Calculated properties

Task: estimate the rev-vdW-DF2 result for MoOBr2 adsorbate on the silicon-terminated (112) face of tetragonal-phase MoSi2 (remark: some starts fell apart, so it may be short-lived).
Answer: Mo–O bond length in the adsorbate 2.07 Å

Q: What does ωB97M-V/SMD//B3LYP-D4 give for the aqueous cleavage of the Si-N bond of SiF3-NHSiH3 (a cluster model of silicon nitride) by HF with HCl (3 further explicit waters, etchant at 1 mol/L, its parts already together, associative path) (remark: this method missed its lab check)?
A: The ΔG(separated reactants → reactant complex) at 25 °C is 23.7 kJ/mol, the ΔG_TS1 relative to the sum of the isolated reactants (Si–F bond making, T = 25 °C) is 33.0 kJ/mol, the Gibbs free energy of the first intermediate (adduct) relative to the separated reactants at 25 °C is 18.6 kJ/mol, the free energy of intermediate 2 (an adduct) with respect to the isolated reactants at 25 °C is -26.8 kJ/mol, the Gibbs free energy of TS3 (Si–O bond formation with H transfer) relative to the separated reactants at 25 °C is -19.7 kJ/mol and the Gibbs energy of the third reaction intermediate (adduct) minus the summed Gibbs energies of the individual reactants at 25 °C is -49.1 kJ/mol.

Q: What does ωB97M-V without VV10//ωB97X-D3(BJ) give for gaseous Ru(EtCp) (name: (ethylcyclopentadienyl)ruthenium) (remark: not checked against measurements)?
A: The isotropic static electronic polarizability is 17.5 Å³.

Task: estimate the B2GP-PLYP-D3(BJ)//ωB97X-D3(BJ) result for the gas-phase ion-pair formation e⁻ + Mo(C6H6) → Mo⁻ + C6H6⁺ + e⁻ (remark: not checked against measurements).
Answer: Eth (thermochemical, 0 K) 10.13 eV

Q: What does ωB97M-V//ωB97X-D3(BJ) give for gaseous Ti(OMe)3(SMe) (name: (methanethiolato)trimethoxotitanium)?
A: The ΔE for cation relaxation from the neutral equilibrium structure is -0.52 eV.

Q: What does PBE0-D3(BJ) give for gaseous HfCl4(thf) (thf: tetrahydrofuran)?
A: The shortest Hf-Cl bond length (center to ligand) is 2.339 Å, the longest Hf-Cl bond length, centre to ligand is 2.352 Å, the Hf-O bond length (central atom to ligand) is 2.288 Å, the IAO charge on the central Hf is 1.24 e and the QTAIM charge on the central Hf is 2.50 e.

Task: estimate the r2SCAN+rVV10 result for a 3-atom Pt cluster on a free monolayer of MoS2, with one top S in 16 missing (lowest heaped or upright form).
Answer: shortest Pt-Pt bond length in the cluster 2.44 Å, nearest-neighbor distance to a surface S atom 2.21 Å, sum of the Bader charges of the cluster atoms -0.35 e, cluster-projected net spin moment, Hirshfeld scheme 0.0 Bohr magnetons and binding energy of the cluster to the surface, relative to the free cluster in the same frozen geometry (positive if bound) 5.73 eV

Q: What does rev-vdW-DF2 with HSE06 band edges give for the Ti interstitial (Ti(i)) in α-CaF2 (chemical potentials referenced to the elemental phases) (remark: a lower state may be missing; an unsure finite-size correction; not checked against measurements)?
A: The formation energy for EF in the middle of the band gap is 0.57 eV and the most stable charge state with the Fermi level at midgap is 2 e.

Q: What does r2SCAN+rVV10 give for SiH4 adsorbed on the clean adatom–rest-atom reconstructed Ge(111)-(2×2) surface (molecular adsorption, coverage 0.60 nm⁻²)?
A: The Bader net charge on the adsorbed molecule or its fragments is -0.03 e and the shift in the local vacuum level above the surface upon adsorption is -0.02 eV.

Task: estimate the r2SCAN+rVV10 result for the reaction HfI4 → HfI3* + I* on amorphous Ta2O5 with 4.7 OH per nm² (1.27 nm² cell) (remark: this method missed its lab check on barriers; a lower path may exist; includes a surface proton's move; one patch of a glass that a learned potential made; the saddle covers only part of the step; the slab has a lower form).
Answer: activation barrier from the adsorbed state 0.84 eV

Q: What does PBE0-D3(BJ)//ωB97X-D3(BJ) give for the dissociative attachment process e + WHF2 → H + WF2⁻ in the gas phase (remark: not checked against measurements; a ground state's spin is unsure)?
A: The Eth (thermochemical, 0 K) is 1.66 eV.

Q: What does ωB97M-V/SMD//B3LYP-D4 with 12 explicit outer waters give for the dication [CeF(H2O)7]²⁺ in water (dodecahedral, doublet) (remark: a structure keeps a stray imaginary mode)?
A: The total IAO charge of the explicit outer hydration shell is 0.44 e.